Sn₅CdSe₆ (space group No. 12) | DFT-PBEsol | formation energy: -0.44 eV per atom
A15 IrCr₃, point defect Pt_Ir, 1-in-8 replacement | r2SCAN+SOC | density of states within about 0.4 eV of the Fermi level: 1.297 states/eV per atom
ilmenite SnZnO₃, point defect Nb_Zn, 1-in-8 replacement | DFT-r2SCAN | lattice constant a: 5.357 Å | lattice constant c: 14.28 Å | mean distance from the doped site to its 6 nearest neighbours: 2.022 Å | change in volume per atom: 3.803 %
ordered Sc₀.₅Al₀.₅N (space group No. 26), point defect Vac_N⁰ (4-fold site), simulation box of 32 atoms | AK13 | net spin moment of the cell: 1.001 μB | largest spin moment on one atom: 0.223 μB
CuPt₆W (space group No. 123), point defect Au_Cu, 1-in-4 replacement | DFT-PBEsol | density of states within about 0.4 eV of the Fermi level: 0.730 states/eV per atom
(010)-oriented Sn₂AgAu surface (space group No. 11), thickness t = 4.3 Å | BEEF-vdW | theoretical band gap: 0.00 eV
(100)-oriented ordered Cd₀.₆Zn₀.₄S₀.₆Se₀.₄ surface (space group No. 44), thickness t = 8.1 Å | PET-MAD-S 1.6 (machine-learned potential) | surface energy: 0.41 J/m²
CuIr₃La₄ (space group No. 25), point defect Vac_Ir⁰ (site 3 of 3), simulation box of 32 atoms | DFT-r2SCAN | largest shift of a host atom: 0.170 Å
AuIrHf₄Si₄ (space group No. 83) | DFT-r2SCAN | formation energy: -0.84 eV per atom
(101)-oriented In₄AuRh surface (space group No. 123), thickness t = 7.4 Å | DFT-HSE06 | theoretical band gap: 0.00 eV
GaRhSe₃, point defect Vac_Se⁰ (next to 1 Ga and 3 Rh) in a sheet, simulation box of 20 atoms | HISS | theoretical widest gap near the Fermi level: 1.359 eV | theoretical gap between filled and empty levels: 1.359 eV
Pd₅Ba₂B₄ (space group No. 12) | DFT-r2SCAN | lattice constant a: 10.35 Å | lattice constant b: 5.627 Å | lattice constant c: 7.576 Å
NbV4Mn5 (space group P4/mmm), (101) surface, 11.3 Å film | DFT-PBEsol (remark: doubtful: the cells may be in different spin or electronic states, so their differences needn't come from the stated change) | surface energy: 3.58 J/m²
(110)-oriented Co₂Zr₃Mg surface (space group No. 123), thickness t = 6.5 Å | DFT-PBEsol | net magnetic moment: 0.00 μB per atom
(112̄0)-oriented CoSrSeO₆ surface (space group No. 149), thickness t = 7.3 Å | HISS | theoretical band gap: 3.60 eV
(010)-oriented In₂Sc₃Se₆ surface (space group No. 12), thickness t = 5.8 Å | DFT-r2SCAN | surface energy: 0.85 J/m²
(100)-oriented RhBa₂ surface (space group No. 136), thickness t = 10.7 Å | DFT-r2SCAN | mean distance to the nearest neighbour: 2.929 Å | distance between the film's outermost nuclei: 8.582 Å | shortest distance between two atoms: 2.871 Å
Sn₂Ti₂TaSe₁₀ (space group No. 156), point defect Vac_Ti⁰ (site 1 of 2), simulation box of 45 atoms | r2SCAN+D3(BJ) | mean outward shift of the defect site's first shell of neighbours: -0.181 Å | largest shift of a host atom: 0.735 Å
GaHf₃N (space group No. 63), point defect Vac_Ga⁰, 30-atom supercell, referenced to the pure elements | PET-OMAD-S (machine-learned potential) | formation energy: 2.61 eV
(101)-oriented Sn₂Rh surface (space group No. 140), thickness t = 10.6 Å | DFT-PBEsol | density of states within about 0.2 eV of the Fermi level: 0.574 states/eV per atom
HgAuAgO₄ (space group No. 2) | HSE12 (remark: doubtful: it includes the strain energy of another functional's geometry) | energy of mixing from Ag2HgO4 and Au2HgO4 in the I41/a structure: -3.175 meV/atom
CoPSe (space group No. 198), point defect Co_Se⁰, simulation box of 48 atoms | AM05 | net spin moment of the cell: 1 μB | largest spin moment on one atom: 1.174 μB
Sr2Rh5Zn5 (space group Pmmm), neutral Zn vacancy (next to 4 Rh and 4 Zn), 24-atom cell | DFT-r2SCAN | density of states within about 0.4 eV of the Fermi level: 0.635 states/eV per atom
Y6MoO12 (space group R-3) | DD-r2SCANH | theoretical widest gap near the Fermi level: 4.617 eV | theoretical gap between filled and empty levels: 4.617 eV
ScYSb₂, thin film exposing the (001) face, ~8 Å thick ({110} of the parent cubic lattice), outermost Sb replaced by P | DFT-PBEsol | electron affinity: 3.50 eV
(110)-oriented Ga₂PdRu surface (space group No. 123), thickness t = 4.3 Å | HSEsol | work function: 4.91 eV
PtIr, thin film exposing the (001) face, ca. 8 Å thick | HISS | work function: 5.85 eV
Mo4Al3 (space group I4/mmm), Fe substituting for Mo (next to 6 Al and 8 Mo), 1 in 20 | DFT-PBEsol | substitution energy: 0.36 eV
(001)-oriented PrNaO₂ surface (space group No. 141), thickness t = 5.4 Å | TASK | electron affinity: 0.92 eV
BiAs₃Se₆ (space group No. 11) | DFT-r2SCAN | hole mass (harmonic mean over directions): 0.524 m_e
Al₂AgCuTe₄ (space group No. 82) | DFT-r2SCAN | bulk modulus: 52 GPa
VCa₃N₃ (space group No. 63), point defect Cd_V, 1-in-4 replacement | DFT-PBEsol | net spin moment of the cell: 1 μB | largest spin moment on one atom: 0.281 μB